Calculated properties

formula; case; functional; remark; Bader charge of N (ground state) [e]; Bader charge of N (with the core hole, counting its charge) [e]
(0001)-oriented β-Si3N4 with surface concentrations of 6.0 × 10¹⁴ NH2/cm² and 6.0 × 10¹⁴ NH/cm²; "surface N atom (bonded to 2 H and Si, and to Zn of the adsorbate; donating an H bond to N; level with the adsorbate-free surface's top heavy atom) beside the adsorbed product of the step N-H* + ZnEt2 → N-ZnEt* + C2H6, surface coverage 0.67 nm⁻²"; r2SCAN on r2SCAN+rVV10 geometries; the product may have lower forms; -1.61; -1.42